Crystal; Symmetry; Theory; Remark; Result
hexagonal HfNiAs; P63/mmc, #194; HSE12s; -; calculated band gap 0.00 eV
NiAl; P63/mmc; LDA; without LO-TO splitting; highest zone-center phonon frequency 327 cm⁻¹